{"compound": "rock-salt BaTe", "space_group": "Fm-3m", "method": "optB88-vdW", "electron effective mass [m_0]": 0.32}
{"compound": "AgGaBr4", "space_group": "C2/m", "method": "LDA", "electron effective mass [m_0]": 0.31}
{"compound": "HfZr3Se8", "space_group": "No. 164", "system": "atomically thin sheet, 3 layers", "method": "PBE+D3(BJ)", "remark": "doubtful: the gap is so narrow that the bands may be inverted", "electron effective mass [m_0]": 0.34}
{"compound": "SnGeSi2O8", "space_group": "C2", "method": "r2SCAN", "electron effective mass [m_0]": 0.60}